Computed values

Formula & Case & Functional & Widening of the opening (mean in-plane move of the nearest atoms away from the guest) [Å] \\
\hline
single CO molecule on unsupported monolayer h-BN with a naphthalene-shaped ten-atom nanopore whose 8 edge atoms are singly H-passivated & permeation TS, relaxed defect asymmetric about the sheet plane, one side designated upper & r2SCAN+rVV10 & 0.10 \\